Calculated properties

HfTiC2 [R-3m] / PBEsol / magnetic moment: 0.00 Bohr magnetons per atom
Ba2S3 [I4_1md] / vdW-DF-cx / magnetic moment: 0.00 Bohr magnetons per atom
LuSc16In15O48 [R3] / r2SCANh / magnetic moment: 0.00 Bohr magnetons per atom
Ca12ThTi11(BO3)24 [P-1] / r2SCAN / magnetic moment: 0.00 Bohr magnetons per atom
Hf3Se5 [P31m] / r2SCAN+rVV10 / magnetic moment: 0.14 Bohr magnetons per atom
Bi8Ga16WS31 [P1] / r2SCANh / magnetic moment: 0.07 Bohr magnetons per atom
NbWS4 [Pm] / r2SCAN+rVV10 / magnetic moment: 0.00 Bohr magnetons per atom
NbIn [I4/mmm] / r2SCAN+rVV10 / magnetic moment: 0.00 Bohr magnetons per atom
CdCl2-type NiCl2 / r2SCAN+rVV10 / magnetic moment: 0.00 Bohr magnetons per atom
Mg17HgAl11 [Cm] / r2SCAN / magnetic moment: 0.00 Bohr magnetons per atom
RbLa20Ag3S32 [I-4] / r2SCANh / magnetic moment: 0.00 Bohr magnetons per atom
RaIn2P2 [P6_3/mmc] / HSE06 / magnetic moment: 0.00 Bohr magnetons per atom
TiMoS3 [P2_1/m] / r2SCAN / magnetic moment: 0.00 Bohr magnetons per atom
half-Heusler ZrNiBi / r2SCAN+rVV10 / magnetic moment: 0.00 Bohr magnetons per atom
Ag2HgSiO4 [Pmn21] / r2SCAN / magnetic moment: 0.00 Bohr magnetons per atom
Ce2NiN3 [Immm] / r2SCAN / magnetic moment: 0.00 Bohr magnetons per atom
Mg2AsN3 [Cmc2_1] / HSE06 / magnetic moment: 0.00 Bohr magnetons per atom
senarmontite (Sb2O3) / r2SCAN / magnetic moment: 0.00 Bohr magnetons per atom
NaBa3TaO6 [R-3c] / r2SCAN / magnetic moment: 0.00 Bohr magnetons per atom
GdPd [Cmcm] / r2SCAN (remark: the magnetic order is undecided) / magnetic moment: 3.71 Bohr magnetons per atom
SrSc4Si5O17 [P2_1/m] / r2SCAN / magnetic moment: 0.00 Bohr magnetons per atom
Ti2TcFe [Fm-3m] / r2SCAN / magnetic moment: 0.12 Bohr magnetons per atom
GaSi31O64 [C2] / r2SCAN (remark: the magnetic order is undecided) / magnetic moment: 0.01 Bohr magnetons per atom
2H-GaAs / HSE06+D3 / magnetic moment: 0.00 Bohr magnetons per atom